RPBE run on SnGe (P3m1), neutral Ge vacancy (site 2 of 3), 24-atom cell, Ge-rich (remark: doubtful: it includes the strain energy of another functional's geometry) finished: ΔEf = -0.10 eV